Calculated properties

According to PBEsol, monoclinic Zn₄Ca₃BaGe₄ in C2/m, monoclinic (-2.4% [001] uniaxial strain, lateral dimensions fixed) has a N(E) within ~0.4 eV of EF of 0.258 states/eV per atom, an elastic strain energy of 5.917 meV per atom and an axial stress under uniaxial loading (tensile positive) of -3.621 GPa.
According to optPBE-vdW, tetragonal Al₆Co₄NbTa in I4/mmm, tetragonal (at the lattice parameters of TaNbRh₄Al₆) has a N(E) within ~0.4 eV of EF of 0.583 states/eV per atom, a spin polarization near the Fermi level of 8.76 % and a maximum site-projected spin moment of 0.228 μ_B.
At the PBEsol level, cubic In₄Pt₄CdMg₃ in P4̄3m, cubic shows a N(E) within ~0.4 eV of EF of 0.427 states/eV per atom, a Hill shear modulus of 17.12 GPa, a Young's modulus (Voigt–Reuss–Hill average) of 48.43 GPa, a largest normal-mode wavenumber at the simulation cell's Brillouin-zone center of 240.3 1/cm, a MgPtIn–CdPtIn mixing energy (F4̄3m endmembers as reference) of -1.932 meV per atom and a Poisson's ratio νH in the Hill approximation of 0.414.
According to optB86b-vdW, hexagonal InV₃C₂ in P6₃/mmc, hexagonal has a N(E) within ~0.4 eV of EF of 0.653 states/eV per atom.
According to PBEsol, cubic AlY in Pm3̄m, cubic has a N(E) within ~0.4 eV of EF of 0.427 states/eV per atom.
According to HISS+SOC, tetragonal W₃Nb₂Mo in P4/mmm, tetragonal has a N(E) within ~0.4 eV of EF of 0.401 states/eV per atom.
According to HSE06, LaNiMnGe2 in F222 has a N(E) within ~0.4 eV of EF of 0.268 states/eV per atom, a spin polarization near the Fermi level of 7.68 % and a maximum site-projected spin moment of 4.148 μ_B.
At the HSE06 level, trigonal Al₉CuRh₂ in P3̄m1, trigonal shows a N(E) within ~0.4 eV of EF of 0.352 states/eV per atom, a C11 of 160.8 GPa, a C12 of 135.5 GPa, a C13 of 75.35 GPa, a C33 of 201.5 GPa and a C44 of 30.45 GPa.
At the WC level, ZrTiTa2Mo6 in Amm2 shows a N(E) within ~0.4 eV of EF of 0.870 states/eV per atom.
According to HSE06, tetragonal In₂VNb₅ in I4/mmm, tetragonal has a N(E) within ~0.4 eV of EF of 0.445 states/eV per atom, a Hill shear modulus of 55.40 GPa, a Young's modulus (Voigt–Reuss–Hill average) of 148.3 GPa, a largest normal-mode wavenumber at the simulation cell's Brillouin-zone center of 255.4 1/cm, a Nb₃In–V₃In mixing energy (P4/mmm endmembers as reference) of 17.99 meV per atom and a Poisson's ratio νH in the Hill approximation of 0.339.
According to r2SCAN, TaNi2Al3 in P4/mmm has a N(E) within ~0.4 eV of EF of 0.395 states/eV per atom.
At the vdW-DF-cx level, tetragonal Ti₂Ba₃S₇ in I4/mmm, tetragonal (at the lattice parameters of Ba₃Hf₂S₇) shows a N(E) within ~0.4 eV of EF of 0.269 states/eV per atom.
At the optB88-vdW level, Ti4MoWAl6 in C2/m (+1.6% uniaxial strain along [010]) shows a N(E) within ~0.4 eV of EF of 0.611 states/eV per atom.
At the r2SCAN level, tetragonal Ag₂RhIrCa₄N₂ in I4/mmm, tetragonal shows a N(E) within ~0.4 eV of EF of 0.372 states/eV per atom, a largest normal-mode wavenumber at the simulation cell's Brillouin-zone center of 857.4 1/cm and a Ca₂RhAgN–Ca₂IrAgN mixing energy (P4/mmm endmembers as reference) of -2.368 meV per atom.
According to r2SCAN+rVV10, trigonal Mo₄SnS₃Se₇ in P3m1, trigonal has a N(E) within ~0.4 eV of EF of 0.506 states/eV per atom.
At the HSE06 level, orthorhombic AgAu₂CuCs₄ in Pmm2, orthorhombic shows a N(E) within ~0.4 eV of EF of 0.205 states/eV per atom and a Cs₄Au₃Ag–Cs₄Cu₃Ag mixing energy (Pmm2 endmembers as reference) of -10.12 meV per atom.
At the r2SCAN+SOC level, BaSr3Ni4Si4 in I4mm (+1.5% biaxial strain in the (100) plane) shows a N(E) within ~0.4 eV of EF of 0.657 states/eV per atom, an elastic strain energy of 2.095 meV per atom and an average in-plane stress (tensile positive) of 0.892 GPa.
At the r2SCAN level, orthorhombic Ta₄Zr₄SiGe₃ in Amm2, orthorhombic shows a N(E) within ~0.4 eV of EF of 0.470 states/eV per atom.
According to PBEsol, V3CrB8 in P6/mmm has a N(E) within ~0.4 eV of EF of 0.428 states/eV per atom, a spin polarization near the Fermi level of 6.65 %, a Hill shear modulus of 236.0 GPa, a Young's modulus (Voigt–Reuss–Hill average) of 556.7 GPa, a C11 of 695.4 GPa and a C12 of 134.1 GPa.
At the rSCAN level, Ta2WPtSe8 in P3m1 shows a N(E) within ~0.4 eV of EF of 0.500 states/eV per atom.
At the r2SCAN level, tetragonal NbTiHfN₃ in I4mm, tetragonal shows a N(E) within ~0.4 eV of EF of 0.384 states/eV per atom and a largest normal-mode wavenumber at the simulation cell's Brillouin-zone center of 649.4 1/cm.
According to HSE06, tetragonal Ti₂ZrNb₃N₆ in P4/mmm, tetragonal has a N(E) within ~0.4 eV of EF of 0.365 states/eV per atom.
At the r2SCAN+SOC level, monoclinic Pd₂LaBaP₂ in C2/m, monoclinic shows a N(E) within ~0.4 eV of EF of 0.278 states/eV per atom.
According to HSE06, tetragonal Pb₃ZrLa₄O₄ in I4mm, tetragonal has a N(E) within ~0.4 eV of EF of 0.216 states/eV per atom.